DFT results

Crystal  System  Theory  Remark  Result
initially bare NiSi(010), in the setting Pnma, whose b is the shortest axis, after adsorbing 14.2 S per nm²  1.13 nm² cell  r2SCAN+rVV10  a rebuilt layer, which a real surface needn't reach; from a provisional projection; the starting surface has a lower form  back-bond strength as mean ICOHP before modification, Ni–Si bonds that stay intact at surface Ni bonding to 2 added S -1.98 eV; mean ICOHP of the intact Ni–Si back bonds after modification, for surface Ni bonded to 2 added S -2.05 eV
rearranged form of bare C54-TiSi2(001), after adsorbing 15.3 O per nm²  periodic surface cell, 1.57 nm² in area  r2SCAN+rVV10  a rebuilt layer, which a real surface needn't reach; from a provisional projection  average ICOHP of uncleaved titanium–silicon back bonds before the surface is modified (raised surface Ti with 3 added O attached) -1.65 eV; ICOHP on the modified surface averaged over the intact backbonds to Si neighbors of a raised surface Ti bearing 3 added O -1.78 eV
4H-SiC(0001):H (one H per top Si atom) following adsorption of 4.1 HCl per square nanometre  periodic surface cell, 0.98 nm² in area  r2SCAN+rVV10  a rebuilt layer, which a real surface needn't reach; from a provisional projection; on the hexagonally stacked one of this polytype's two terraces  average ICOHP of uncleaved carbon–silicon back bonds before the surface is modified (raised surface C with 1 added H attached) -7.02 eV; ICOHP on the modified surface averaged over the intact backbonds to Si neighbors of a raised surface C bearing 1 added H -7.03 eV